{"formula": "reaction Ru(EtCp)* + O* → Ru(cyclo[C(CHCH3)CHCHCHCH])* + OH* on Ru(0001)", "xc": "harmonic transition-state theory on r2SCAN+rVV10//rev-vdW-DF2", "remark": "the same calculation in rev-vdW-DF2 missed its lab check on barriers; an adsorbate's ring lies on the surface, and has nearly left its metal; the barrier may be too low, as DFT didn't follow the whole path", "log10 of the backward rate constant in s⁻¹ (300 °C, per site at unit coverages)": 4.7}
{"formula": "adlayer of AlF on Al-terminated D023-ZrAl₃(110)", "case": "1.47 nm² of surface per periodic cell", "xc": "r2SCAN+rVV10//rev-vdW-DF2", "remark": "not checked against measurements", "mean adsorption energy per adsorbate (negative if bound) (0.7 per nm²) [eV]": -2.05, "mean adsorption energy per adsorbate (negative if bound) (10.2 per nm²) [eV]": -2.42, "mean adsorption energy per adsorbate (negative if bound) (12.2 per nm²) [eV]": -2.36, "mean adsorption energy per adsorbate (negative if bound) (12.9 per nm²) [eV]": -2.32, "mean adsorption energy per adsorbate (negative if bound) (13.6 per nm²) [eV]": -2.29}
{"formula": "thermal ALD of TiSi on Si-terminated TiSi(210) (setting with b < c < a) by sequential exposure to Ti(N(CH₃)₂)4 and then SiH₃N(CH₃)₂", "case": "doses: 10 Pa for 2 s then 100 Pa for 10 s, with 5 s purges", "xc": "a mean-field microkinetic model on rev-vdW-DF2 (worse than guessing on published processes)", "remark": "this model missed its lab check; growth from the precursor alone may be false; the model has no sink for the precursor's carbon, so any that stays limits growth; saturation is unsure, as dense layers rebuild the surface; no growth of TiSi, with solid C favoured; that may be false, as this functional puts deposition too far uphill; not yet steady", "net Si growth per cycle (200 °C) [atoms/nm²]": 0.096, "net Ti growth per cycle (200 °C) [atoms/nm²]": 0.048}
{"formula": "a-HfO₂ on a-SiO₂", "case": "interstitial H (charge -1; 5.2 Å into the amorphous HfO2 from the interface; nearest its centre are H at 0.0 Å, Hf at 2.0 Å and Hf at 2.1 Å) in a stack", "xc": "PBEsol on HSE06 geometries", "remark": "atoms' shifts narrowly missed their lab check; one small model of the interface; includes a wider rearrangement of the stack", "initial-state O 1s binding-energy shift caused by the defect (one atom 3.3 Å from the defect's centre) [eV]": -0.03, "initial-state O 1s binding-energy shift caused by the defect (one atom 3.6 Å from the defect's centre) [eV]": -0.28, "initial-state O 1s binding-energy shift caused by the defect (one atom 3.7 Å from the defect's centre) [eV]": -0.20, "initial-state Hf 4f binding-energy shift caused by the defect (one atom 3.8 Å from the defect's centre) [eV]": 0.00}
{"formula": "a free-standing (110) film of 6 cation layers cut from rutile (P42/mnm) GeO2", "case": "2×1 cell, bare, doped with 2 Sc for Ge and 1 O vacancy per 36 Å² cell, dopants in the middle layers", "xc": "r2SCAN+rVV10", "remark": "not checked against measurements", "mean effective coordination number of Sc": 5.8, "mean bond length of Sc [Å]": 2.050, "mean Bader charge of Sc [e]": 2.13, "shortest distance from Sc to Sc [Å]": 4.23, "shortest distance from Sc to O vacancy [Å]": 3.40, "mean change in the bond vectors far from the dopants [Å]": 0.03}
{"formula": "Ni atom inserted into amorphous GeO₂", "case": "averaged over cells with only the lowest-energy site of each counted", "xc": "PBEsol on r2SCAN geometries", "remark": "not checked against measurements; a learned potential made the glass; charge or spin leaves the guest in some cells; an electronic state is unsure; inside a band", "transition level above valence band (+3/+2) [eV]": -0.79}
{"formula": "3C-SiC", "sg": "F-43m", "case": "Cu on Si's site, 3C polytype, charge -1, spin 1, about C3v symmetry, nucleus: C with 4 Si at 1.88 to 1.90 Å, 4.77 Å from the atom with the most spin, mean of 6 alike", "xc": "r2SCAN on HSE06 geometries", "net spin on the atom (in its Voronoi cell) [electrons]": 0.032}
{"formula": "exchange reaction TiBr₄(g) + TiCl₄(g) → TiBr₃Cl(g) + TiBrCl₃(g)", "xc": "ωB97M-V//ωB97X-D3(BJ)", "remark": "not checked against measurements", "transition-state enthalpy at 298 K (relative to the separated reactants, singlet path, step 1 of 2) [kJ/mol]": 14.4}
{"formula": "cubic Y₂O₃", "sg": "Ia3̄, #206", "case": "N replacing O next to N replacing O, charge +2, spin 1, about C2 symmetry, nucleus: O with 4 Y at 2.22 to 2.35 Å, 3.03 Å from the atom with the most spin, mean of 2 alike", "xc": "r2SCAN on HSE06 geometries", "remark": "the sign means little, as η is near 1", "quadrupole coupling eQVzz/h of ¹⁷O [MHz]": 0.58}
{"formula": "bare rhodium (111) substrate", "case": "band of the bend of CH bonded to two C and Ru (mixed with the C-C stretch of CH bonded to two C and Ru; the highest in wavenumber of 6 such; 2 modes per cell) at the reacting site after the step RuCp2 → Ru(C5H5)* + C5H5*, cell covering 1.0 square nanometres", "xc": "PBEsol", "remark": "such values missed their lab check in r2SCAN+rVV10; the product may have lower forms", "harmonic wavenumber (intensity-weighted mean) [cm-1]": 1398}
{"formula": "wurtzite GaN", "sg": "P63mc", "case": "interstitial Au, charge +2, spin 1/2, about Cs symmetry, nucleus: Ga with 4 N at 1.88 to 2.22 Å, 1 Au at 2.33 Å and 3 Ga at 2.57 to 2.73 Å, part of the defect, 3.54 Å from the atom with the most spin", "xc": "DD-PBE0 on HSE06 geometries", "remark": "the isotropic part lacks core polarization", "isotropic ⁶⁹Ga hyperfine coupling a [MHz]": -4.40, "axial ⁶⁹Ga hyperfine coupling b (A∥ = a + 2b) [MHz]": -1.08}
{"formula": "reaction in which HF, acting with the H₃O⁺ cation, splits the Y–O bond of Y(OH)₂(H₂O)–OSi(OH)₃ (a cluster model of yttrium silicate) in water", "case": "3 extra explicit H2O, [etchant] = 1 M (pre-associated), not the lowest path found, metal first coordinates the incoming group", "xc": "ωB97M-V/SMD//B3LYP-D4", "remark": "this method missed its lab check; the metal has fewer neighbors than in many solids, so may react far more easily than its film; the metal may hold too few waters; ωB97M-V's barriers on metals are below measured ones; forms with a further bridge, which can be much lower, were left out", "Gibbs energy barrier at 25 °C (largest rise from the reactants or any minimum reached first) [kJ/mol]": 47.9}
{"formula": "H₃O⁺-assisted Ge–O cleavage by aqueous HF in Ge(OH)F₂-OSiH₃ (a cluster model of oxidized SiGe)", "case": "3 extra explicit H2O, [preassociated etchant] = 1 M, associative alternative to the lowest-energy path found", "xc": "ωB97M-V/SMD//B3LYP-D4", "remark": "this method missed its lab check; rough, as a constrained structure stands in for a saddle", "Gibbs energy barrier at 25 °C (largest rise from the reactants or any minimum reached first) [kJ/mol]": 53.9}
{"formula": "IrCl3 adsorbed on Ir(111) precovered with 7.8 Cl per nm²", "case": "1.03 nm² cell", "xc": "RPBE//rev-vdW-DF2", "remark": "the same calculation in rev-vdW-DF2 missed its lab check on clean surfaces; the layer rearranges into a higher form than its reference, and a lower one may exist; an adsorbed state may be short-lived; it may split as it lands; the search may have missed a lower arrangement of the layer", "change in adsorption energy from the clean surface (positive if weaker) [eV]": 3.12}
{"formula": "Si", "case": "Ti in an interstitial position, charge 0, spin 1, about C3v symmetry, nucleus: Si with 4 Si at 2.34 to 2.35 Å, 4.52 Å from the atom with the most spin, mean of 6 alike", "xc": "HSE06", "remark": "the ground state is unsure", "net spin on the atom (in its Voronoi cell) [electrons]": 0.003, "net s spin on the atom (in its PAW sphere) [electrons]": 0.001}
{"formula": "gaseous In(OEt)", "case": "name: ethoxoindium", "xc": "G0W0@ωB97X-D3(BJ)//ωB97X-D3(BJ)", "binding energy of occupied level 1 (counted from the highest, with levels of like energy grouped) [eV]": 8.8}
{"formula": "β-Ga2O3", "sg": "C2/m", "case": "Al on Ga's site next to Ca on Ga's site, charge 0, spin 1/2, on the Ga site with 6 O at a mean 2.00 Å and the Ga site with 6 O at a mean 2.00 Å, about C1 symmetry, nucleus: Ga with 4 O at 1.83 to 1.87 Å, 4.19 Å from the atom with the most spin", "xc": "PBEsol on HSE06 geometries", "quadrupole coupling eQVzz/h of ⁶⁹Ga [MHz]": 14.7, "net spin on the atom (in its Voronoi cell) [electrons]": 0.001}
{"formula": "Be-substituted GaAlAs₂ (P-4m2, 6.25% of Ga atoms replaced, dopant density 6.8×10²⁰ cm⁻³)", "case": "atomically ordered alloy, neutral dopants on a regular lattice, r2SCAN cell of the dopant-free crystal, SOC off", "xc": "r2SCAN", "remark": "not checked against measurements", "shift of the valence band edge on doping (aligned at the host's cores) [eV]": 0.056, "spectral weight kept by the valence band edge [%]": 99, "share of the valence band edge on Be [%]": 0.6, "shift of the conduction band edge on doping (aligned at the host's cores) [eV]": 0.079, "spectral weight kept by the conduction band edge [%]": 95, "share of the conduction band edge on Be [%]": 0.5}
{"formula": "t-Hf₀.₂₅Zr₀.₇₅O₂:Ga (P42/nmc) with 6.25% Ga on the cation sublattice and 1.56% charge-compensating V_O on the O sublattice", "case": "0 GPa, Zr₂₃Hf₇Ga₂O₆₃ quasirandom supercell, single configuration", "xc": "r2SCAN+rVV10", "volume per cation site [Å³]": 33.22}
{"formula": "the aqueous equilibrium [Bi(C6H6O7)(H2O)5]⁺ ⇌ [Bi(C6H5O7)(H2O)4] + H2O + H⁺", "case": "ligand, in any protonation state: citrate", "xc": "r2SCAN-D4/SMD//B3LYP-D4 with no outer waters and a literature proton hydration energy", "remark": "the same calculation in ωB97M-V/SMD missed its lab check; the method's mean absolute error on like measurements is 4.0 log units", "pKa at 25 °C": -3.0}
{"formula": "hydroxylated α-Al₂O₃(0001) (15.3 bridging OH/nm²)", "case": "band of the bend of OH bonded to two Al and Mo (one mode per cell) at the reacting site before the step O-H* + (O)2MoF4* → (O)3MoF3* + HF (earlier: MoF6 binds at O-H and loses F as HF, then the grafted group loses F as HF to another O-H), cell covering 1.4 square nanometres", "xc": "rev-vdW-DF2", "remark": "not checked against measurements; less sure, as it couples to atoms that were held", "infrared intensity (per cell, field normal to the surface) [km/mol]": 5.5}
{"formula": "vacant O site near the boundary between non-crystalline La₂O₃ and non-crystalline SiO₂", "case": "1.2 Å into the amorphous SiO2 from interface 1, total charge 0, reaction: Si-Si + H2 → Si-H + H-Si", "xc": "HSE06", "remark": "one path at one site in one model; may include a change elsewhere in the stack; not checked against measurements", "energy of the initial state relative to the neutral site alone and H2 in the gas [eV]": 0.11, "energy of the transition state relative to the neutral site alone and H2 in the gas [eV]": 2.30, "energy of the final state relative to the neutral site alone and H2 in the gas [eV]": -0.36}
{"formula": "H interstitial in an amorphous In-W mixed oxide (In:W = 14:1 by moles of metal)", "case": "E_F at the CBM, referenced to ½H₂", "xc": "DD-PBE0", "remark": "a learned potential made the glass; not checked against measurements; single trapped electrons weren't searched, and may be lower in hybrids; some of its traps are shallow in r2SCAN, and may ionise in a larger cell", "standard deviation over sites of the formation energy (charge -1) [eV]": 0.38}
{"formula": "SiH₃CH₃* → SiH₂CH₃* + H* step on Si-terminated t-MoSi₂(112) at a CH₃ precoverage of 6.5 nm⁻²", "case": "1.24 nm² of surface per periodic cell", "xc": "harmonic transition-state theory on optB88-vdW//rev-vdW-DF2", "remark": "the same calculation in rev-vdW-DF2 missed its lab check on clean surfaces' barriers; the layer has a lower arrangement that the search missed; the barrier may be far too high, as the path may not begin at the reactant's lowest pose; the surface itself rearranges; counts from the reactant's rearranged layer; the top may be too high, as its layer is in a higher form than the reactant's; may include a further rebuilding of the surface; the barrier may be far too high, as the top wasn't joined to the reactant; no saddle, as the path falls straight to the products", "log10 of the reaction probability per collision from the gas (300 °C, if the layer doesn't block it)": -8.1}
{"formula": "amorphous gallium-zinc oxide (1:5 Ga:Zn)", "case": "Ga atom (bonded to 4 O; 2.53 Å from the defect) at interstitial H (charge +1; as a hydroxyl; nearest metals Zn at 2.5 Å, Ga at 2.5 Å, Zn at 2.5 Å, Zn at 2.6 Å and Zn at 2.7 Å)", "xc": "r2SCAN", "remark": "such values missed their lab check; a learned potential made the glass", "quadrupole coupling C_Q of ⁷¹Ga [MHz]": 26.7, "field-gradient asymmetry η": 0.64}
{"formula": "[GeCl₂(OH)₂]²⁻ anion in water", "case": "SS-4 geometry, singlet spin state", "xc": "ωB97M-V/SMD//B3LYP-D4 with no outer waters", "intrinsic atomic orbital charge on Ge [e]": 0.68, "mean intrinsic atomic orbital charge per Cl ligand [e]": -0.76, "mean intrinsic atomic orbital charge per hydroxide ligand [e]": -0.58, "intrinsic atomic orbital charge on the most positive H [e]": 0.369}
{"formula": "oxidative attack of Br₂ on the Zn–Te bond of the Zn(OH)(H₂O)₂–TeH cluster model of ZnTe in water", "case": "3 extra explicit H2O, [etchant] = 1 M, multistep oxidation pathway", "xc": "r2SCAN-D4/SMD//B3LYP-D4", "remark": "this method missed its lab check; the change with temperature is unreliable; the metal has fewer neighbors than in many solids, so may react far more easily than its film; the metal may hold too few waters; ωB97M-V's barriers on metals are below measured ones", "log10 of the Eyring rate per bond in s⁻¹ (80 °C, 1 mol/L of etchant)": 10.3}
{"formula": "exchange reaction GeCl₄(g) + GeH₄(g) → GeHCl₃(g) + GeH₃Cl(g)", "xc": "CCSD(T)//ωB97X-D3(BJ)", "remark": "not checked against measurements; its basis overbinds saddles with such heavy atoms, so the barrier is probably too low", "activation enthalpy at 298 K (from separated reactants, singlet path) [kJ/mol]": 191.0}
{"formula": "pristine (0001) facet of β-phase Si₃N₄", "case": "C atom (bonded to 3 H and C; 1.9 Å above the adsorbate-free surface's top heavy atom; one of 2 alike) of intact adsorbed SiH3(NiPr2), θ = 0.67 nm⁻²", "xc": "HSE06 ΔSCF on r2SCAN+rVV10 geometries", "remark": "not checked against measurements; the surface is metastable, as it has a lower form; at best metastable, as a reacted form is lower", "core-level C 1s binding-energy shift (relative to C bonded to 3 H and C in gaseous SiH3(NiPr2)) [eV]": 0.70}
{"formula": "zinc-blende BP", "sg": "F-43m", "case": "La on B's site, charge +1, 1 unpaired electron, La relaxed off the site, no free-carrier scattering, 1e20 defects/cm³, 300 K, relaxation-time approximation", "xc": "PBEsol (partly with r2SCAN force constants) + T-matrix and Boltzmann transport", "remark": "the same calculation in r2SCAN missed its lab check on dopants that give free carriers; leaves out scattering by the defect's spin or reorientation; rough, as its electronic state depends on the k-points; sensitive to a small gap between the defect's levels", "phonon frequency (below which 50% of the heat is carried) [THz]": 5.9, "phonon mean free path (below which 50% of the heat is carried) [nm]": 61}
{"formula": "monoclinic ZrO₂", "sg": "P2₁/c, #14", "case": "Au replacing Zr, charge -2, spin 1/2, about C1 symmetry, nucleus: Au with 4 O at 2.06 to 2.22 Å, part of the defect and with the most spin", "xc": "DD-PBE0 on HSE06 geometries", "net spin on the atom (in its Voronoi cell) [electrons]": 0.538}
{"formula": "initially bare tetragonal SrTiO3(001), SrO-ended, after replacing 9.9 O per nm² by S", "case": "reaction O(surface) + H2S(g) → S(surface) + H2O(g), simulation cell with a 1.21 nm² cross-section parallel to the surface", "xc": "RPBE//r2SCAN+rVV10", "remark": "not checked against measurements; the slab may be too thin; this coverage is unstable against its neighbours, or a lower structure was missed", "mean reaction energy (from zero up to this coverage) [eV]": 0.14, "mean reaction energy (from 7.4 per nm² up to this coverage) [eV]": 0.95}